Computed values

Within r2SCAN with HSE06 band edges, Ga$_{\mathrm{i}}$ in Ga$_{4}$TiO$_{8}$ [C2/m, #12] (in the growth limit that most favours this defect) (remark: further charges may be stable) is found to have an E$_{f}$(q = +3, E$_{F}$ = E$_{VBM}$) of -8.00 eV, an E$_{f}$(q = +2, E$_{F}$ = E$_{VBM}$) of -4.67 eV and an E$_{f}$(q = +1, E$_{F}$ = E$_{VBM}$) of -1.68 eV.
Within r2SCAN, Sr$_{2}$Ti$_{2}$O$_{5}$ [P4/mmm, #123] is found to have a heat of formation of -3.18 eV per atom.
Within r2SCAN with HSE06 band edges, O$_{\mathrm{Se}}$ in RhPSe [P2$_{1}$3, #198] (in the growth limit that most favours this defect) is found to have an E$_{f}$(q = 0, E$_{F}$ = E$_{VBM}$) of 1.61 eV.
V$_{\mathrm{O}}$ (q = 0) in Ba$_{5}$Cr$_{5}$O$_{14}$ [C2/m, #12] (Wyckoff 4i, x = 0.33, y = 0, z = 0.01, oxygen-rich growth) was studied in r2SCAN+U, where its formation enthalpy equals 3.34 eV.
Within r2SCAN, ScHfN2 [R-3m] is found to have a calculated bandgap of 0.00 eV.
Within HSE06, UHCl$_{2}$ [P6$_{3}$/mmc, #194] is found to have a calculated band gap of the monolayer of 2.50 eV.
Within r2SCAN, the UCu$_{2}$Si$_{2}$ (103) surface [I4/mmm, #139] (Cu termination above Si) is found to have an out-of-plane displacement of outer copper atoms (positive away from the slab centre) of -0.32 angstrom.
Within HSE06, Si on Hf's site next to Ta on Hf's site in HfO2 [Pca21] is found to have a binding energy of the complex for Fermi level in the middle of the gap (positive means attraction) of 0.35 eV and a binding energy of the complex for neutral pair from neutral constituents (positive means attraction) of 0.13 eV.
Within CCSD(T) embedded in RPA+, diffusion of interstitial boron in GaN (q = +3) (remark: this method missed its lab check) is found to have a migration barrier in the (0 0 1) plane of 1.31 eV.
Within HSE06, N on S's site next to Ta on Mo's site in 2H-MoS2 [P63/mmc] (remark: shallow levels aren't counted) is found to have a most positive stable charge state of 0 e and a q$_{min}$ (most negative stable charge) of -2 e.
Within r2SCAN+rVV10, a random substitutional alloy of ZnSnP$_{0.5}$As$_{1.5}$ [I$\bar{4}$2d, #122] is found to have a heat of formation of -0.25 eV per atom.
Within r2SCAN, the ScHf$_{4}$N$_{5}$ (0001) surface [R$\bar{3}$m, #166] (a half-occupied layer of Sc termination above N) is found to have an isotropic surface stress f (tensile positive) of 0.0 N/m.